Calculated properties

compound; space group; system; theory; result
Mo2RhCu; No. 47; with the lattice vectors of Mo2RhPt; r2SCAN meta-GGA; "average nearest-neighbor distance ⟨d_NN⟩ 2.699 Å; avg. NN distance at the Cu site (12 neighbors) 2.752 Å"
LaCdAsO; P4/nmm; on the lattice of LaZnAsO; HSE06 hybrid DFT; "average nearest-neighbor distance ⟨d_NN⟩ 2.538 Å; avg. NN distance at the Cd site (8 neighbors) 2.804 Å"
Rh2In3; P-3m1; -2.4% uniaxial strain along [0001], other dimensions held; r2SCAN meta-GGA; "average nearest-neighbor distance ⟨d_NN⟩ 2.675 Å; shortest In–X distance (X in the first shell) 2.666 Å; largest In–ligand distance in the first coordination shell 3.207 Å"
KBr2; C2/m; +4.5% biaxial strain in the (100) plane, other dimensions held; DFT (PBEsol); "average nearest-neighbor distance ⟨d_NN⟩ 2.953 Å; shortest K–X distance (X in the first shell) 3.297 Å; largest K–ligand distance in the first coordination shell 3.536 Å"
LaRh3Al2; No. 191; with the lattice vectors of LaAg3Al2; r2SCAN meta-GGA; "average nearest-neighbor distance ⟨d_NN⟩ 2.799 Å; avg. NN distance at the Rh site (8 neighbors) 2.783 Å"
HfTiRuN3; No. 107; with the lattice vectors of HfTiNbN3; r2SCAN meta-GGA; "average nearest-neighbor distance ⟨d_NN⟩ 2.090 Å; avg. NN distance at the Ru site (6 neighbors) 2.209 Å"
Ba2CrO4; No. 139; with the lattice vectors of Ba2MoO4; DFT (PBEsol); "average nearest-neighbor distance ⟨d_NN⟩ 2.174 Å; avg. NN distance at the Cr site (6 neighbors) 1.963 Å"
Zr2TiPt3GeSi2; No. 44; shear strain of +2.25% between the [010] and [001] directions; r2SCAN meta-GGA; "average nearest-neighbor distance ⟨d_NN⟩ 2.562 Å; shortest Ti–X distance (X in the first shell) 2.542 Å; largest Ti–ligand distance in the first coordination shell 2.554 Å"
tetradymite-type Sb2SeTe2; -; shear strain of +4.5% between the [1-100] and [0001] directions; r2SCAN+D3(BJ); "average nearest-neighbor distance ⟨d_NN⟩ 2.977 Å; shortest Sb–X distance (X in the first shell) 2.971 Å; largest Sb–ligand distance in the first coordination shell 3.009 Å"
AgAsSe; No. 62; with the lattice vectors of AgSbSe; r2SCAN meta-GGA; "average nearest-neighbor distance ⟨d_NN⟩ 2.504 Å; avg. NN distance at the As site (4 neighbors) 2.628 Å"
BaLiCuSi; R3m; on the lattice of BaPdCuSi; r2SCAN meta-GGA; "average nearest-neighbor distance ⟨d_NN⟩ 2.636 Å; avg. NN distance at the Li site (6 neighbors) 2.542 Å"
rock-salt CaO; Fm-3m; +5.4% shear strain between [110] and [001]; r2SCAN meta-GGA; "average nearest-neighbor distance ⟨d_NN⟩ 2.398 Å; shortest O–X distance (X in the first shell) 2.398 Å; largest O–ligand distance in the first coordination shell 2.398 Å"
SrNiZnAl2; No. 107; with the lattice vectors of SrPtZnAl2; r2SCAN meta-GGA; "average nearest-neighbor distance ⟨d_NN⟩ 2.639 Å; avg. NN distance at the Ni site (5 neighbors) 2.481 Å"
ScNi2B2; C2/c; on the lattice of YNi2B2; r2SCAN meta-GGA; "average nearest-neighbor distance ⟨d_NN⟩ 2.042 Å; avg. NN distance at the Sc site (18 neighbors) 2.976 Å"
NbNi2; No. 63; (001) biaxial strain, ε_∥ = +1.6%, ε_⊥ = 0; r2SCAN meta-GGA; "average nearest-neighbor distance ⟨d_NN⟩ 2.555 Å; shortest Ni–X distance (X in the first shell) 2.555 Å; largest Ni–ligand distance in the first coordination shell 2.969 Å"
BaMg2Cu2; I4/mmm; +1.5% uniaxial strain along [001], other dimensions held; r2SCAN meta-GGA; "average nearest-neighbor distance ⟨d_NN⟩ 2.870 Å; shortest Ba–X distance (X in the first shell) 3.385 Å; largest Ba–ligand distance in the first coordination shell 3.794 Å"
RuPtAgAl3; No. 38; with the lattice vectors of RuPtCuAl3; r2SCAN meta-GGA; "average nearest-neighbor distance ⟨d_NN⟩ 2.505 Å; avg. NN distance at the Ag site (12 neighbors) 2.711 Å"
InGa2P3; C2221; on the lattice of InGa2As3; r2SCAN meta-GGA; "average nearest-neighbor distance ⟨d_NN⟩ 2.487 Å; avg. NN distance at the P site (4 neighbors) 2.519 Å"
RbTlSe; R3m; on the lattice of RbTlS; r2SCAN meta-GGA; "average nearest-neighbor distance ⟨d_NN⟩ 3.037 Å; avg. NN distance at the Se site (6 neighbors) 3.098 Å"
B2NP; No. 115; (001) biaxial strain, ε_∥ = +2%, ε_⊥ = 0; r2SCAN meta-GGA; "average nearest-neighbor distance ⟨d_NN⟩ 1.764 Å; shortest N–X distance (X in the first shell) 1.717 Å; largest N–ligand distance in the first coordination shell 1.717 Å"
BaAg2As4; No. 70; with the lattice vectors of BaAg2P4; DFT (PBEsol); "average nearest-neighbor distance ⟨d_NN⟩ 2.589 Å; avg. NN distance at the As site (3 neighbors) 2.464 Å"
Co2Al2PbSi; No. 74; with the lattice vectors of Co2Al2SiGe; r2SCAN meta-GGA; "average nearest-neighbor distance ⟨d_NN⟩ 2.376 Å; avg. NN distance at the Pb site (9 neighbors) 2.654 Å"
Co2FeAl; Fm-3m; -3.6% uniaxial strain along [001], other dimensions held; r2SCAN meta-GGA; "average nearest-neighbor distance ⟨d_NN⟩ 2.421 Å; shortest Al–X distance (X in the first shell) 2.421 Å; largest Al–ligand distance in the first coordination shell 2.421 Å"
BaSr3Co2Pd2N2; No. 69; (010) biaxial strain, ε_∥ = +1%, ε_⊥ = 0; r2SCAN meta-GGA; "average nearest-neighbor distance ⟨d_NN⟩ 2.449 Å; shortest Ba–X distance (X in the first shell) 2.852 Å; largest Ba–ligand distance in the first coordination shell 2.852 Å"